First-principles data

Task: estimate the r²SCAN result for Sc₃Pt₄Zn₄ in Immm.
Answer: plasma frequency 3.97 eV, rms Fermi velocity 5.13 ×10⁵ m/s, resistivity times mean free path 16.8 ×10⁻¹⁶ Ω m², lowest plasma frequency 3.29 eV, highest plasma frequency 4.42 eV and resistivity times mean free path along best axis 12.7 ×10⁻¹⁶ Ω m²

Q: What does r²SCAN give for ScTi₅Rh₆ in Cmmm?
A: The plasma frequency is 3.81 eV, the rms Fermi velocity is 3.59 ×10⁵ m/s, the resistivity times mean free path is 13.9 ×10⁻¹⁶ Ω m², the lowest plasma frequency is 2.86 eV, the highest plasma frequency is 4.68 eV and the resistivity times mean free path along best axis is 8.73 ×10⁻¹⁶ Ω m².

Task: estimate the r²SCAN result for ScMgNiRh in F4̄3m.
Answer: plasma frequency 3.79 eV, rms Fermi velocity 4.75 ×10⁵ m/s and resistivity times mean free path 18.1 ×10⁻¹⁶ Ω m²

Q: What does r²SCAN give for Hf₂Mn₃Al in R3̄m?
A: The plasma frequency is 1.99 eV, the rms Fermi velocity is 1.77 ×10⁵ m/s, the resistivity times mean free path is 23.6 ×10⁻¹⁶ Ω m², the lowest plasma frequency is 1.95 eV, the highest plasma frequency is 2.05 eV and the resistivity times mean free path along best axis is 22.1 ×10⁻¹⁶ Ω m².

Q: What does r²SCAN give for BaMg₂Rh in Cmcm?
A: The plasma frequency is 3.55 eV, the rms Fermi velocity is 4.64 ×10⁵ m/s, the resistivity times mean free path is 19.6 ×10⁻¹⁶ Ω m², the lowest plasma frequency is 2.97 eV, the highest plasma frequency is 3.95 eV and the resistivity times mean free path along best axis is 17.2 ×10⁻¹⁶ Ω m².

Q: What does r²SCAN give for L10 PdCd?
A: The plasma frequency is 7.17 eV, the rms Fermi velocity is 12.0 ×10⁵ m/s, the resistivity times mean free path is 11.8 ×10⁻¹⁶ Ω m², the lowest plasma frequency is 6.32 eV, the highest plasma frequency is 8.63 eV and the resistivity times mean free path along best axis is 8.55 ×10⁻¹⁶ Ω m².

Q: What does r²SCAN give for CoIrCuSi in F4̄3m?
A: The plasma frequency is 4.97 eV, the rms Fermi velocity is 6.56 ×10⁵ m/s and the resistivity times mean free path is 13.4 ×10⁻¹⁶ Ω m².

Task: estimate the r²SCAN result for γ-Ag₅Zn₈.
Answer: plasma frequency 5.71 eV, rms Fermi velocity 11.5 ×10⁵ m/s and resistivity times mean free path 18.5 ×10⁻¹⁶ Ω m²